| Compound | Case | Functional | Remark | Shortest Ru–Ru bond [Å] | Maximum Ru–Ru bond length [Å] | Length of the Ru-N bond to the adsorbed species [Å] |
|---|---|---|---|---|---|---|
| uncovered (0001) face of ruthenium | surface Ru atom (bonded to 9 Ru, and to N of the adsorbate; level with the adsorbate-free surface's top heavy atom; one of 3 alike) beside the adsorbed product of the step N2H4 → NHNH2* + H* (N2H4 dissociates at a bond to H), surface coverage 0.99 nm⁻² | r²SCAN+rVV10 | the product may have lower forms | 2.60 | 2.76 | 2.11 |